Task: estimate the SevenNet-0 (machine-learned potential) result for K₃InI₄ (#139) (+1% uniaxial strain along [100]).
Answer: strain energy per atom 0.336 meV/atom and applied uniaxial stress (σ > 0 for tension) 0.227 GPa

Task: estimate the rVV10 result for beta-SeO₂ (+0.8% biaxial strain in the (001) plane).
Answer: strain energy per atom 0.400 meV/atom and mean in-plane stress σ_∥ (positive = tensile) 0.555 GPa

Task: estimate the r2SCAN meta-GGA result for CsNO₃ (#59) (+2% biaxial strain in the (100) plane).
Answer: strain energy per atom 2.055 meV/atom and mean in-plane stress σ_∥ (positive = tensile) 0.886 GPa

Task: estimate the DFT (PBEsol) result for KNbO₃ (#38) (+1.6% biaxial strain in the (010) plane, other dimensions held).
Answer: strain energy per atom 7.294 meV/atom and mean in-plane stress σ_∥ (positive = tensile) 5.395 GPa

Task: estimate the PET-OMat-S (machine-learned potential) result for LaCuSi (#194) (-4.5% uniaxial strain along [11-20]).
Answer: strain energy per atom 14.13 meV/atom and applied uniaxial stress (σ > 0 for tension) -4.257 GPa

Task: estimate the DFT-LDA result for alpha-As2Te3 (C2/m) (-4.5% uniaxial strain along [001]).
Answer: strain energy per atom 7.617 meV/atom and applied uniaxial stress (σ > 0 for tension) -1.886 GPa

Task: estimate the r2SCAN+SOC result for Ag₂HgSnS₃Se (#8) (+2% uniaxial strain along [010]).
Answer: strain energy per atom 1.318 meV/atom and applied uniaxial stress (σ > 0 for tension) 0.827 GPa

Q: What does EAM (force field) give for Pd (+0.8% uniaxial strain along [111])?
A: The strain energy per atom is 0.512 meV/atom and the applied uniaxial stress (σ > 0 for tension) is 1.398 GPa.

Task: estimate the PET-OMat-S (machine-learned potential) result for TaPd (#129) (-1.5% biaxial strain in the (001) plane).
Answer: strain energy per atom 6.260 meV/atom and mean in-plane stress σ_∥ (positive = tensile) -3.863 GPa

Task: estimate the AM05 result for NiCu₂In₄ (#166) (+2% biaxial strain in the (0001) plane) (remark: doubtful).
Answer: strain energy per atom 4.041 meV/atom

Q: What does DFT (PBEsol) give for wurtzite InSb (P63mc) (-1.5% biaxial strain in the (0001) plane)?
A: The strain energy per atom is 4.612 meV/atom and the mean in-plane stress σ_∥ (positive = tensile) is -1.451 GPa.

Q: What does DFT (PBEsol) give for GaN (+3% biaxial strain in the (11-20) plane)?
A: The strain energy per atom is 24.07 meV/atom and the mean in-plane stress σ_∥ (positive = tensile) is 11.00 GPa.

Task: estimate the EAM (force field) result for Pt₅Pd (#65) (+3% shear strain between [001] and [100]).
Answer: strain energy per atom 3.388 meV/atom and stress in shear 2.402 GPa

Q: What does DFT (PBEsol) give for ordered Cd₀.₂₅Hg₀.₅Zn₀.₂₅Te (#115) (+2% biaxial strain in the (110) plane, other dimensions held)?
A: The strain energy per atom is 7.172 meV/atom and the mean in-plane stress σ_∥ (positive = tensile) is 1.689 GPa.

Task: estimate the DFT (PBEsol) result for AlCu (#191) (+2.4% uniaxial strain along [1-100]) (remark: doubtful).
Answer: strain energy per atom 3.158 meV/atom

Q: What does BLYP give for CaMg₂Sb₂ (#164) (+1.5% uniaxial strain along [11-20], other dimensions held)?
A: The strain energy per atom is 1.594 meV/atom and the applied uniaxial stress (σ > 0 for tension) is 1.113 GPa.